Calculated properties

crystal & space group & case & method & remark & energy of formation [eV] \\
\hline
NbTaN2 & P-6m2 & N_i^0 center, vs. pure elements, 32 atoms/cell & LAK & doubtful: it includes the strain energy of another functional's geometry & 5.43 \\
Ge2SiN4 & I-42d & Li_i^0 center, vs. pure elements, 28 atoms/cell & MACE-MPA-0 (machine-learned potential) & - & 1.05 \\
WRuN2 & P3m1 & neutral C interstitial, 32-atom cell, from the pure elements & DFT (r2SCAN) & - & 5.51 \\
GaAlAs2 & Cm & neutral Al-on-Ga antisite (site 1 of 2), 32-atom cell, from the pure elements & PET-OMAD-S (machine-learned potential) & - & -0.25 \\
MgCd2ZnS4 & P3m1 & neutral Zn vacancy, 32-atom cell, from the pure elements & SevenNet-0 (machine-learned potential) & - & 3.47 \\
Pb2SSe & P4/mmm & V_S^0 center, vs. pure elements, 32 atoms/cell & MACE-MPA-0 (machine-learned potential) & - & 2.00 \\
K2O6BrCl & R3m & V_K^0 center (site 1 of 2), vs. pure elements, 70 atoms/cell & DFT (PBEsol) & - & 5.16 \\
SnZrS3Se & P3m1 & V_S^0 center (site 1 of 3), vs. pure elements, 24 atoms/cell & PET-OMat-S+D3(BJ) (machine-learned potential) & - & 1.88 \\
GeSi2N4 & Pm & Ge_i^0 center, vs. pure elements, 42 atoms/cell & revPBE+D3(BJ) & doubtful: it includes the strain energy of another functional's geometry & 4.57 \\
MoTaS3Se & P3m1 & S_Ta^0 center, vs. pure elements, 24 atoms/cell & DFT (PBE) & doubtful: it includes the strain energy of another functional's geometry & 4.46 \\
InGa3O6 & Cm & neutral O vacancy (site 4 of 6), 30-atom cell, from the pure elements & DFT (PBE) & - & 4.07 \\
Ca2NH & P-3m1 & neutral N vacancy, 36-atom cell, from the pure elements & MACE-MPA-0 (machine-learned potential) & - & 2.37 \\
TaBiS4 & Cm & V_Bi^0 center, vs. pure elements, 36 atoms/cell & optB88-vdW & doubtful: it includes the strain energy of another functional's geometry & 1.73 \\
CoC2N2S2 & C2/m & C_Co^0 center, vs. pure elements, 28 atoms/cell & r²SCAN+rVV10 & doubtful & 5.19 \\
cubic CdTe & F-43m & V_Cd^0 center, in the cadmium-rich limit, using a cell of 32 atoms & DFT (PBE) & doubtful: it includes the strain energy of another functional's geometry & 1.54 \\
Pt2Si3 & P6_3/mmc & V_Pt^0 center, in the silicon-rich limit, using a cell of 30 atoms & PET-MAD-S 1.6 (machine-learned potential) & - & 1.32 \\
Nb4AsP3 & Cm & V_P^0 center (site 2 of 3), vs. pure elements, 24 atoms/cell & AM05 & doubtful: it includes the strain energy of another functional's geometry & 4.76 \\
Mn3MgTe4 & P-4m2 & V_Mn^0 center (site 1 of 2), vs. pure elements, 32 atoms/cell & PET-OMat-S (machine-learned potential) & doubtful & 0.75 \\
CaHfAs2 & R-3m & neutral Hf vacancy, under -0.5% of biaxial strain in the (0001) plane ({111} on the underlying cubic axes), 28-atom cell, from the pure elements & MACE-MPA-0 (machine-learned potential) & - & 5.02 \\
Mg2GeO4 & Imma & V_Mg^0 center (site 1 of 3), vs. pure elements, 28 atoms/cell & DFT (PBEsol) & - & 9.02 \\
BaLi2Si & Pmmn & V_Ba^0 center, vs. pure elements, 32 atoms/cell & DFT (PBE) & - & 2.21 \\
Ru6MoW & Amm2 & Ru_W^0 center, in-plane strain: -4.5% biaxial, plane: (11-20), cell size: 32 atoms, μ_i = μ_i(pure element) & PET-MAD-S 1.6 (machine-learned potential) & - & 0.40 \\
C14 YMg2 & - & V_Y^0 center, in the yttrium-rich limit, using a cell of 36 atoms & PET-OMat-S (machine-learned potential) & - & 1.54 \\
MgSe2O5 & Pbcn & V_O^0 center (site 2 of 3), vs. pure elements, 32 atoms/cell & DFT (PBE) & doubtful: it includes the strain energy of another functional's geometry & 1.97 \\